Q: What does r²SCAN+rVV10 give for Rb2KGaBr4 in P2/m?
A: The rubidium 4p occupation number per atom is 6.0, the barycentre of the filled part of the Rb 4p band referenced to the valence band edge Ev is -9.79 eV, the potassium 3p occupation number per atom is 6.0, the barycentre of the filled part of the K 3p band referenced to the valence band edge Ev is -12.37 eV, the gallium 4s occupation number per atom is 1.9 and the barycentre of the filled part of the Ga 4s band referenced to the valence band edge Ev is -2.76 eV.

Q: What does DFT-r2SCAN give for C2NbSn2Zr3 in P3m1, no. 156?
A: The zirconium 4d occupation number per atom is 3.0, the centre of gravity of the occupied Zr 4d states with respect to the Fermi energy is -2.87 eV, the niobium 4d occupation number per atom is 4.1, the centre of gravity of the occupied Nb 4d states with respect to the Fermi energy is -2.99 eV, the tin 5s occupation number per atom is 1.4 and the centre of gravity of the occupied Sn 5s states with respect to the Fermi energy is -7.74 eV.

Task: estimate the DFT-r2SCAN result for Al3CoNiRhZr3 in P-6, no. 174.
Answer: zirconium 4d occupation number per atom 3.0, centre of gravity of the occupied Zr 4d states with respect to the Fermi energy -2.33 eV, cobalt 3d occupation number per atom 7.8, centre of gravity of the occupied Co 3d states with respect to the Fermi energy -2.04 eV, nickel 3d occupation number per atom 8.9 and centre of gravity of the occupied Ni 3d states with respect to the Fermi energy -2.26 eV

Q: What does r²SCAN+U+rVV10 give for Cr2F12Mg in P-1, no. 2?
A: The chromium 3d occupation number per atom is 3.6, the barycentre of the filled part of the Cr 3d band referenced to the valence band edge Ev is -4.65 eV, the fluorine 2p occupation number per atom is 5.5 and the barycentre of the filled part of the F 2p band referenced to the valence band edge Ev is -3.16 eV.

Task: estimate the DFT-r2SCAN result for Al3Ni4Zr2 in Cmce, no. 64.
Answer: zirconium 4d occupation number per atom 3.0, centre of gravity of the occupied Zr 4d states with respect to the Fermi energy -2.33 eV, nickel 3d occupation number per atom 8.9, centre of gravity of the occupied Ni 3d states with respect to the Fermi energy -2.25 eV, aluminum 3p occupation number per atom 2.5 and centre of gravity of the occupied Al 3p states with respect to the Fermi energy -3.37 eV

Q: What does DFT-r2SCAN give for GaNi2Zn2 in C2/m, no. 12?
A: The nickel 3d occupation number per atom is 9.0, the centre of gravity of the occupied Ni 3d states with respect to the Fermi energy is -1.92 eV, the zinc 3d occupation number per atom is 10, the centre of gravity of the occupied Zn 3d states with respect to the Fermi energy is -7.79 eV, the gallium 4s occupation number per atom is 1.4 and the centre of gravity of the occupied Ga 4s states with respect to the Fermi energy is -7.52 eV.

Task: estimate the DFT-r2SCAN result for GaNbO4 in C2/m.
Answer: gallium 4s occupation number per atom 0.5, barycentre of the filled part of the Ga 4s band referenced to the valence band edge Ev -5.51 eV, gallium 4p occupation number per atom 0.7, barycentre of the filled part of the Ga 4p band referenced to the valence band edge Ev -3.50 eV, niobium 4d occupation number per atom 2.5 and barycentre of the filled part of the Nb 4d band referenced to the valence band edge Ev -3.32 eV

Q: What does DFT-r2SCAN give for CaRhSi4 in C2/m, no. 12?
A: The rhodium 4d occupation number per atom is 8.5, the centre of gravity of the occupied Rh 4d states with respect to the Fermi energy is -3.40 eV, the silicon 3p occupation number per atom is 2.9 and the centre of gravity of the occupied Si 3p states with respect to the Fermi energy is -4.07 eV.

Q: What does DFT-r2SCAN give for Al3Ca3Pt in C2/m, no. 12?
A: The platinum 5d occupation number per atom is 9.2, the centre of gravity of the occupied Pt 5d states with respect to the Fermi energy is -3.78 eV, the aluminum 3p occupation number per atom is 2.7 and the centre of gravity of the occupied Al 3p states with respect to the Fermi energy is -2.04 eV.

Task: estimate the r²SCAN+rVV10 result for C2H8INS in P2_1/c, no. 14.
Answer: sulfur 3p occupation number per atom 4.3, barycentre of the filled part of the S 3p band referenced to the valence band edge Ev -2.60 eV, iodine 5p occupation number per atom 5.7 and barycentre of the filled part of the I 5p band referenced to the valence band edge Ev -0.68 eV

Q: What does DFT-r2SCAN give for GaMg3Sn2 in C2/c, no. 15?
A: The tin 5p occupation number per atom is 3.3 and the centre of gravity of the occupied Sn 5p states with respect to the Fermi energy is -2.97 eV.

Task: estimate the r²SCAN+rVV10 result for IOCl in P21/c.
Answer: iodine 5p occupation number per atom 3.4, barycentre of the filled part of the I 5p band referenced to the valence band edge Ev -3.41 eV, chlorine 3p occupation number per atom 5.4, barycentre of the filled part of the Cl 3p band referenced to the valence band edge Ev -2.18 eV, oxygen 2p occupation number per atom 4.6 and barycentre of the filled part of the O 2p band referenced to the valence band edge Ev -3.56 eV